First-principles data

low-density amorphous InGaZnO4 (4.75 g/cm³), O atom (bonded to 3 Ga; to 2 Ga and 1 Zn without the defect; 3.89 Å from the defect) at interstitial H (charge +1; as a hydroxyl; nearest metals Zn at 2.4 Å, Zn at 2.4 Å, Ga at 2.7 Å, In at 2.9 Å and Zn at 3.4 Å)
functional: HSE06 on r²SCAN geometries
remark: such values missed their lab check; a learned potential made the glass; the sign means little, as η is near 1
¹⁷O C_Q: -5.22 MHz